First-principles data

Formula; Space group; Functional; Result
SrP3; C2/m; r²SCAN; "Sr-projected ⟨ωph⟩ 106 1/cm; P-projected ⟨ωph⟩ 276 1/cm"
GaZnON; Pmc21; r²SCAN; constant-volume specific heat capacity at 298 K 0.456 J g⁻¹ K⁻¹